{"formula": "monoclinic Cs2HgBr3Cl", "sg": "Cm, monoclinic", "xc": "hybrid DFT (HSE06)", "remark": "without LO-TO splitting", "highest zone-center phonon frequency [cm-1]": 293}
{"formula": "orthorhombic Sn3Si6C", "sg": "Imm2, orthorhombic", "case": "under biaxial strain of +3% in the (001) plane", "xc": "DFT-PBEsol", "remark": "without LO-TO splitting", "highest zone-center phonon frequency [cm-1]": 457}
{"formula": "tetragonal Ba3Hf2O7", "sg": "I4/mmm, tetragonal", "case": "under biaxial strain of -1.5% in the (100) plane", "xc": "DFT-PBEsol", "remark": "without LO-TO splitting", "highest zone-center phonon frequency [cm-1]": 710}
{"formula": "rhombohedral In2Ga2S3Se", "sg": "R3m, rhombohedral", "case": "under biaxial strain of +1% in the (0001) plane", "xc": "HSE06+D3(BJ)", "remark": "without LO-TO splitting", "highest zone-center phonon frequency [cm-1]": 329}